Compound & Case & Method & Mean distance from tin in the sixth atomic layer to its bonded host neighbours [angstrom] & Mean length of the Sn atom's bonds to the host (in the ninth atomic layer) [Å] \\
\hline
Cl-passivated Ge(001)-(2×1) & neutral Sn atom on Ge's site, periodic surface cell, 1.28 nm² & r²SCAN+rVV10 & 2.58 & 2.58 \\